Within r²SCAN, Na3Y3TcO8 in R-3m, No. 166 is found to have an Y 4d orbital occupancy per atom of 1.2, a centroid of the occupied Y 4d PDOS (E_VBM = 0) of -3.71 eV, a Tc 4d orbital occupancy per atom of 4.8, a centroid of the occupied Tc 4d PDOS (E_VBM = 0) of -3.17 eV, an O 2p orbital occupancy per atom of 5.0 and a centroid of the occupied O 2p PDOS (E_VBM = 0) of -3.16 eV.
Cs2Li2ZnF6 in R-3m was studied in r²SCAN, where its Cs 5p orbital occupancy per atom equals 5.9, its centroid of the occupied Cs 5p PDOS (E_VBM = 0) equals -5.19 eV, its Zn 3d orbital occupancy per atom equals 10, its centroid of the occupied Zn 3d PDOS (E_VBM = 0) equals -2.34 eV, its F 2p orbital occupancy per atom equals 5.8 and its centroid of the occupied F 2p PDOS (E_VBM = 0) equals -1.60 eV.
Cs3PaPu2Te6 in C2/m, No. 12 was studied in r2SCAN+rVV10, where its Pu 5f orbital occupancy per atom equals 5.5, its DOS-weighted average of E − E_F over occupied Pu 5f states equals -0.89 eV, its Te 5s orbital occupancy per atom equals 1.7, its DOS-weighted average of E − E_F over occupied Te 5s states equals -11.39 eV, its Te 5p orbital occupancy per atom equals 4.6 and its DOS-weighted average of E − E_F over occupied Te 5p states equals -2.88 eV.
Within r²SCAN, LaPa3N6 in P21/m, No. 11 is found to have a La 5d orbital occupancy per atom of 1.4, a centroid of the occupied La 5d PDOS (E_VBM = 0) of -2.00 eV, a La 4f orbital occupancy per atom of 0.2, a centroid of the occupied La 4f PDOS (E_VBM = 0) of -1.27 eV, a Pa 6d orbital occupancy per atom of 1.9 and a centroid of the occupied Pa 6d PDOS (E_VBM = 0) of -2.90 eV.
Within r2SCAN+rVV10, IrOF2 in Pca21, No. 29 is found to have an Ir 5d orbital occupancy per atom of 6.6, a DOS-weighted average of E − E_F over occupied Ir 5d states of -3.43 eV, an O 2p orbital occupancy per atom of 4.8, a DOS-weighted average of E − E_F over occupied O 2p states of -5.88 eV, a F 2p orbital occupancy per atom of 5.5 and a DOS-weighted average of E − E_F over occupied F 2p states of -4.54 eV.
Na2LiRhH6 in P-3m1 was studied in r²SCAN, where its Rh 4d orbital occupancy per atom equals 8.4, its centroid of the occupied Rh 4d PDOS (E_VBM = 0) equals -1.06 eV, its H 1s orbital occupancy per atom equals 1.3 and its centroid of the occupied H 1s PDOS (E_VBM = 0) equals -1.91 eV.
Within r2SCAN+rVV10, Ba3Ag2Zn2P4 in P-3m1, No. 164 is found to have a P 3p orbital occupancy per atom of 4.7 and a DOS-weighted average of E − E_F over occupied P 3p states of -2.81 eV.
Cu3Nb(PO4)4 in Pm, No. 6 was studied in r²SCAN, where its O 2p orbital occupancy per atom equals 5.0 and its DOS-weighted average of E − E_F over occupied O 2p states equals -4.07 eV.
Sc9In2Ga in P4/mmm was studied in r²SCAN, where its Sc 3d orbital occupancy per atom equals 1.8, its DOS-weighted average of E − E_F over occupied Sc 3d states equals -1.08 eV, its In 5s orbital occupancy per atom equals 1.2, its DOS-weighted average of E − E_F over occupied In 5s states equals -5.91 eV, its In 5p orbital occupancy per atom equals 2.9 and its DOS-weighted average of E − E_F over occupied In 5p states equals -1.93 eV.
Within r²SCAN, SrMg2In9 in P4/mmm is found to have an In 5s orbital occupancy per atom of 1.3, a DOS-weighted average of E − E_F over occupied In 5s states of -4.97 eV, an In 5p orbital occupancy per atom of 2.1 and a DOS-weighted average of E − E_F over occupied In 5p states of -3.11 eV.
Zr2TiAuC in P4/mmm, No. 123 was studied in r²SCAN, where its Zr 4d orbital occupancy per atom equals 3.0, its DOS-weighted average of E − E_F over occupied Zr 4d states equals -2.44 eV, its Ti 3d orbital occupancy per atom equals 2.8, its DOS-weighted average of E − E_F over occupied Ti 3d states equals -1.93 eV, its Au 5d orbital occupancy per atom equals 9.5 and its DOS-weighted average of E − E_F over occupied Au 5d states equals -4.83 eV.
Mn2NiSi in F-43m, No. 216 was studied in r²SCAN, where its Mn 3d orbital occupancy per atom equals 5.8, its DOS-weighted average of E − E_F over occupied Mn 3d states equals -3.16 eV, its Ni 3d orbital occupancy per atom equals 8.9, its DOS-weighted average of E − E_F over occupied Ni 3d states equals -2.37 eV, its Si 3p orbital occupancy per atom equals 3.4 and its DOS-weighted average of E − E_F over occupied Si 3p states equals -4.59 eV.
La2GeAt2 in R-3m was studied in r2SCAN+rVV10, where its La 5d orbital occupancy per atom equals 1.9, its centroid of the occupied La 5d PDOS (E_VBM = 0) equals -1.74 eV, its La 4f orbital occupancy per atom equals 0.1, its centroid of the occupied La 4f PDOS (E_VBM = 0) equals -0.92 eV, its Ge 4s orbital occupancy per atom equals 1.4 and its centroid of the occupied Ge 4s PDOS (E_VBM = 0) equals -6.81 eV.
C6H9N2O5P in Cc, No. 9 was studied in r2SCAN+rVV10, where its C 2p orbital occupancy per atom equals 2.7, its centroid of the occupied C 2p PDOS (E_VBM = 0) equals -4.93 eV, its H 1s orbital occupancy per atom equals 0.6, its centroid of the occupied H 1s PDOS (E_VBM = 0) equals -6.45 eV, its P 3p orbital occupancy per atom equals 1.1 and its centroid of the occupied P 3p PDOS (E_VBM = 0) equals -5.03 eV.
Within r²SCAN, Ag2Cd(CO3)2 in R-3 is found to have an O 2p orbital occupancy per atom of 4.9 and a centroid of the occupied O 2p PDOS (E_VBM = 0) of -4.07 eV.
ZnScInTe3 in Cmcm, No. 63 was studied in r2SCAN+rVV10, where its Zn 3d orbital occupancy per atom equals 10, its centroid of the occupied Zn 3d PDOS (E_VBM = 0) equals -7.57 eV, its Sc 3d orbital occupancy per atom equals 1.7, its centroid of the occupied Sc 3d PDOS (E_VBM = 0) equals -2.55 eV, its In 5s orbital occupancy per atom equals 1.9 and its centroid of the occupied In 5s PDOS (E_VBM = 0) equals -3.67 eV.